Simulation summary

B₄Al₂PSb₅ (#156) by DFT-PBEsol -> density of states within about 0.4 eV of the Fermi energy 0.151 states/eV per atom
Al₅GaCo₆ (#65), +1% (001) biaxial strain by HISS -> density of states within about 0.4 eV of the Fermi energy 0.245 states/eV per atom
PdRu₃Zr₈ (#123) by BLYP -> density of states within about 0.4 eV of the Fermi energy 0.833 states/eV per atom
MnNi5Ga6 (Immm), +2% biaxial strain in the (001) plane, other dimensions held by DFT-PBEsol (remark: not the ground state) -> density of states within about 0.4 eV of the Fermi energy 0.582 states/eV per atom, spin polarisation of the electronic states near the Fermi level -6.93 %, max. atomic spin moment m_s 2.197 μB, strain-induced change in total energy 9.878 meV/atom, mean in-plane normal stress in the tension-positive convention 6.311 GPa
W6CoMn2Ni3 (P4mm) by DFT-r2SCAN -> density of states within about 0.4 eV of the Fermi energy 0.759 states/eV per atom, spin polarisation of the electronic states near the Fermi level -7.94 %, max. atomic spin moment m_s 2.381 μB
URe2 (P63/mmc) by DFT-HSE06 -> density of states within about 0.4 eV of the Fermi energy 1.180 states/eV per atom
Mn₅C₃ (#140) by DFT-r2SCAN (remark: doubtful: a missing or small moment may come from starting with too little spin, or none) -> density of states within about 0.4 eV of the Fermi energy 0.956 states/eV per atom, VRH shear modulus G 155.1 GPa, modulus of elasticity (Hill average) 407.7 GPa, C11 719.7 GPa, C12 226.5 GPa, C13 228.2 GPa
GaNi₉Sc₂ (#123), +1.2% (001) biaxial strain by DFT-r2SCAN -> density of states within about 0.4 eV of the Fermi energy 0.617 states/eV per atom, spin polarisation of the electronic states near the Fermi level -55.13 %, max. atomic spin moment m_s 0.431 μB
Zr₃As₄ (#220) by DFT-HSE06 -> density of states within about 0.4 eV of the Fermi energy 0.144 states/eV per atom
YBa₅C₆ (#12), at 1 GPa by DFT-PBEsol -> density of states within about 0.4 eV of the Fermi energy 1.121 states/eV per atom
Hf8Ru3Pt (P4/mmm) by BLYP -> density of states within about 0.4 eV of the Fermi energy 0.866 states/eV per atom
W₃NbSe₆Te₂ (#187) by HSE06+D3(BJ) -> density of states within about 0.4 eV of the Fermi energy 0.214 states/eV per atom